At the r2SCAN meta-GGA level, the (10-10) surface of ScRh4Ga3 [R-3m] (5.0 Å film) shows a work function Φ of 4.3 eV.